DFT results

| Compound | Case | Theory | Remark | Result |
|---|---|---|---|---|
| elementary step CCCHCHO* + O* → CCCHCO* + OH* on Ir(100) | - | harmonic transition-state theory on r²SCAN+rVV10//rev-vdW-DF2 | the same calculation in rev-vdW-DF2 missed its lab check on barriers | log10(k_f/s⁻¹) at 200 °C, per site at unit coverages -0.6; log10(k_f/s⁻¹) at 300 °C, per site at unit coverages 1.8; log10(k_f/s⁻¹) at 400 °C, per site at unit coverages 3.5; log₁₀(k_−1/s⁻¹), reverse step, per site with θ = 1 for each reacting adsorbate, T = 300 °C -1.6 |
| the reaction AlH(Cp)* → AlH* + (Cp)* on Al/Ru-terminated RuAl(110) | - | harmonic transition-state theory on rev-vdW-DF2 | this method missed its lab check on barriers; an adsorbate's ring lies on the surface, and has nearly left its metal | base-10 logarithm of the forward reaction rate constant in s⁻¹ at 200 °C 9.2; base-10 logarithm of the forward reaction rate constant in s⁻¹ at 300 °C 10.1; base-10 logarithm of the forward reaction rate constant in s⁻¹ at 400 °C 10.7 |
| SiH3CH3* → CH3* + SiH3* on silicon-terminated C54-TiSi2(111) with 4.4 preadsorbed CH3CH(CH3)O/nm² | 1.36 nm² cell | harmonic transition-state theory on optB88-vdW//rev-vdW-DF2 | the same calculation in rev-vdW-DF2 missed its lab check on clean surfaces' barriers; the surface itself rearranges; the layer rearranges into a lower form than its reference; an adsorbed state may be short-lived; the layer has a lower arrangement that the search missed; counts from the reactant's rearranged layer; the top may be too high, as its layer is in a higher form than the reactant's; the search may have missed a lower arrangement of the layer | base-10 logarithm of the forward reaction rate constant in s⁻¹ at 200 °C -12.0; base-10 logarithm of the forward reaction rate constant in s⁻¹ at 300 °C -8.3; base-10 logarithm of the forward reaction rate constant in s⁻¹ at 400 °C -5.7 |
| the reaction CHNH2* → NH2* + CH* on Al-terminated D023-ZrAl3(110) | - | harmonic transition-state theory on optB88-vdW//rev-vdW-DF2 | the same calculation in rev-vdW-DF2 missed its lab check on barriers | base-10 logarithm of the forward reaction rate constant in s⁻¹ at 200 °C 7.2; base-10 logarithm of the forward reaction rate constant in s⁻¹ at 300 °C 8.3; base-10 logarithm of the forward reaction rate constant in s⁻¹ at 400 °C 9.2; log₁₀(k_−1/s⁻¹), reverse step, per site with θ = 1 for each reacting adsorbate, T = 300 °C -8.1 |
| the reaction SiH2Cl2* → SiH2Cl* + Cl* on Si-terminated IrSi(011) (axes b < a < c) precovered with 7.6 Si per nm² | 1.57 nm² cell | harmonic transition-state theory on optB88-vdW//rev-vdW-DF2 | the same calculation in rev-vdW-DF2 missed its lab check on clean surfaces' barriers | base-10 logarithm of the forward reaction rate constant in s⁻¹ at 200 °C 6.6; base-10 logarithm of the forward reaction rate constant in s⁻¹ at 300 °C 7.5; base-10 logarithm of the forward reaction rate constant in s⁻¹ at 400 °C 8.1; log10 of the reactive sticking coefficient at 300 °C -4.1 |
| dissociation of adsorbed HCOOH to adsorbed HCOO and H on Ru(10-15) with 1.8 preadsorbed acetylacetonate ligands per nm² | 1.69 nm² cell, acac: acetylacetonate | harmonic transition-state theory on RPBE//rev-vdW-DF2 | the barrier may be far too high, as the path may not begin at the reactant's lowest pose | base-10 logarithm of the forward reaction rate constant in s⁻¹ at 200 °C 13.0; base-10 logarithm of the forward reaction rate constant in s⁻¹ at 300 °C 13.1; base-10 logarithm of the forward reaction rate constant in s⁻¹ at 400 °C 13.1; log₁₀(k_−1/s⁻¹), reverse step, per site with θ = 1 for each reacting adsorbate, T = 300 °C 0.1 |
| the reaction Ni(tmeda)Cl2* + AlI2* → Ni(tmeda)Cl* + AlClI2* on Al-terminated NiAl(100) | tmeda: tetramethylethylenediamine | harmonic transition-state theory on rev-vdW-DF2 | this method missed its lab check on barriers; an adsorbate has partly split; the barrier may be far too high, as the path may not begin at the reactant's lowest pose; only an estimate, as no saddle converged; further bonds break past the saddle | log10(k_f/s⁻¹) at 200 °C, per site at unit coverages 0.9; log10(k_f/s⁻¹) at 300 °C, per site at unit coverages 3.1; log10(k_f/s⁻¹) at 400 °C, per site at unit coverages 4.6 |
| reaction SiH3N(CH3)2* → SiH2N(CH3)2* + H* on Si-terminated CoSi2(111) precovered with 2.7 Me-amd per nm² | 1.49 nm² cell, Me-amd: N,N'-dimethylacetamidinate | harmonic transition-state theory on optB88-vdW//rev-vdW-DF2 | the same calculation in rev-vdW-DF2 missed its lab check on clean surfaces' barriers; an adsorbed state may be short-lived; the layer has a lower arrangement that the search missed; may be too fast, as any rise to the separated fragments isn't counted | base-10 logarithm of the forward reaction rate constant in s⁻¹ at 200 °C 3.7; base-10 logarithm of the forward reaction rate constant in s⁻¹ at 300 °C 5.0; base-10 logarithm of the forward reaction rate constant in s⁻¹ at 400 °C 6.0 |
| dissociation of adsorbed cyclo[C(O)CHCHCHCHCH] into cyclo[CCHCHCHCHCH]* and O* on Rh(100) | - | harmonic transition-state theory on RPBE//rev-vdW-DF2 | - | base-10 logarithm of the forward reaction rate constant in s⁻¹ at 200 °C -3.3; base-10 logarithm of the forward reaction rate constant in s⁻¹ at 300 °C -0.5; base-10 logarithm of the forward reaction rate constant in s⁻¹ at 400 °C 1.5; log₁₀(k_−1/s⁻¹), reverse step, per site with θ = 1 for each reacting adsorbate, T = 300 °C 4.6 |
| reaction Hf(NH2)Cp2* → HfCp2(NH)* + H* on Hf/N-terminated HfN(100) | - | harmonic transition-state theory on optB88-vdW//rev-vdW-DF2 | the same calculation in rev-vdW-DF2 missed its lab check on barriers | base-10 logarithm of the forward reaction rate constant in s⁻¹ at 200 °C 3.0; base-10 logarithm of the forward reaction rate constant in s⁻¹ at 300 °C 4.7; base-10 logarithm of the forward reaction rate constant in s⁻¹ at 400 °C 6.0 |
| MoF6* → MoF5* + F* on Mo(321) already carrying 7.2 × 10¹⁴ CO/cm² | 1.11 nm² cell | harmonic transition-state theory on r²SCAN+rVV10//rev-vdW-DF2 | the same calculation in rev-vdW-DF2 missed its lab check on clean surfaces' barriers; the layer rearranges into a higher form than its reference, and a lower one may exist; an adsorbed state may be short-lived; may be too fast, as any rise to the separated fragments isn't counted | base-10 logarithm of the forward reaction rate constant in s⁻¹ at 200 °C 6.2; base-10 logarithm of the forward reaction rate constant in s⁻¹ at 300 °C 7.0; base-10 logarithm of the forward reaction rate constant in s⁻¹ at 400 °C 7.6 |
| reaction Nb(CH3)3Cl2* → Nb(CH2)(CH3)2Cl2* + H* on Si-terminated NbSi2(10-12) precovered with 6.5 CH3 per nm² | 1.53 nm² cell | harmonic transition-state theory on rev-vdW-DF2 | this method missed its lab check on clean surfaces' barriers; the surface itself rearranges; the barrier may be far too high, as the path may not begin at the reactant's lowest pose; the saddle has no imaginary mode on a rigid slab; the layer rearranges into a higher form than its reference, and a lower one may exist; may include a further rebuilding of the surface; may be too fast, as any rise to the separated fragments isn't counted | base-10 logarithm of the forward reaction rate constant in s⁻¹ at 200 °C -2.1; base-10 logarithm of the forward reaction rate constant in s⁻¹ at 300 °C -0.4; base-10 logarithm of the forward reaction rate constant in s⁻¹ at 400 °C 0.8 |
| cyclo[CH2CH2CH2CH2CH](ads) → cyclo[CH2CH2CH2CHCH](ads) + H(ads) over Al-terminated Ni2Al3 (10-11) | - | harmonic transition-state theory on rev-vdW-DF2 | this method missed its lab check on barriers | base-10 logarithm of the forward reaction rate constant in s⁻¹ at 200 °C 2.7; base-10 logarithm of the forward reaction rate constant in s⁻¹ at 300 °C 4.6; base-10 logarithm of the forward reaction rate constant in s⁻¹ at 400 °C 5.9; log₁₀(k_−1/s⁻¹), reverse step, per site with θ = 1 for each reacting adsorbate, T = 300 °C 1.6 |
| reaction Cu(acac)2* → Cu(acac)* + acac* on Al/Cu-terminated θ-CuAl2(101) | acac: acetylacetonate | harmonic transition-state theory on optB88-vdW//rev-vdW-DF2 | the same calculation in rev-vdW-DF2 missed its lab check on barriers; it probably has a faster way to split; no saddle was found on the path; further bonds break past the saddle | base-10 logarithm of the forward reaction rate constant in s⁻¹ at 200 °C 13.0; base-10 logarithm of the forward reaction rate constant in s⁻¹ at 300 °C 13.1; base-10 logarithm of the forward reaction rate constant in s⁻¹ at 400 °C 13.1; log₁₀(k_−1/s⁻¹), reverse step, per site with θ = 1 for each reacting adsorbate, T = 300 °C 9.9; log10 of the reactive sticking coefficient at 300 °C 0.0 |
| the reaction NH3* + I* → NH2* + HI* on Mo/Si-terminated tetragonal MoSi2(110) | - | harmonic transition-state theory on r²SCAN+rVV10//rev-vdW-DF2 | the same calculation in rev-vdW-DF2 missed its lab check on barriers | log10(k_f/s⁻¹) at 200 °C, per site at unit coverages -4.8; log10(k_f/s⁻¹) at 300 °C, per site at unit coverages -1.9; log10(k_f/s⁻¹) at 400 °C, per site at unit coverages 0.2; log₁₀(k_−1/s⁻¹), reverse step, per site with θ = 1 for each reacting adsorbate, T = 300 °C 9.3 |